First-principles data

With r2SCAN0, we obtain for orthorhombic Fe<sub>3</sub>Al<sub>2</sub>Si<sub>4</sub> in Cmcm, #63 a computed bandgap of 0.00 eV.

Calculations on trigonal Mg<sub>3</sub>Sb<sub>2</sub> in P-3m1, #164 with optB86b-vdW yield a computed bandgap of 0.19 eV. As measured, Mg3Sb2 (P-3m1) has a band gap of 0.82 eV (0 K).